Simulation summary

[EV93] HfV2O6 [C2/m, monoclinic], substitutional Fe on the vanadium site (Fe_V), 1 of 6 replaced: net spin moment of the cell = 5.011 μB, largest spin moment on one atom = 1.257 μB
[mTASK] α-BiI [C2/m, monoclinic], substitutional Sn on the Bi site (Sn_Bi) (site 2 of 4), 6.25% Sn-doped: net spin moment of the cell = 1 μB, largest spin moment on one atom = 0.311 μB
[r2SCAN+D3(BJ)] Sc2ZnVO6 [P1], neutral Sc vacancy (site 1 of 2), 30-atom cell: net spin moment of the cell = 0.000 μB, largest spin moment on one atom = 0.000 μB
[PBEsol+SOC] Mg2SiO4 [P-3m1, trigonal], substitutional Cu on the Mg site (Cu_Mg) (site 2 of 2), 1 of 12 replaced: net spin moment of the cell = 0.998 μB, largest spin moment on one atom = 0.591 μB, largest orbital moment on one atom, in size = 0.061 μB
[HLE16] YTiSi2O7 [C2], H substituting for O (site 2 of 4), 4.76% H (remark: doubtful): net spin moment of the cell = 0.421 μB, largest spin moment on one atom = 1.588 μB
[BLYP] BaPbHf2O6 [Amm2, orthorhombic], substitutional In on the Hf site (In_Hf), 1 of 6 replaced: net spin moment of the cell = 0.933 μB, largest spin moment on one atom = 0.081 μB
[mBEEF] chalcopyrite ZnSiAs2, substitutional Ge on the Zn site (Ge_Zn), 6.25% Ge-doped: net spin moment of the cell = 0.000 μB, largest spin moment on one atom = 0.000 μB
[HSE12s] ordered HfS1.6Se0.4, neutral Se vacancy (V_Se) in a sheet, supercell size: 30 atoms (remark: doubtful): net spin moment of the cell = 0.000 μB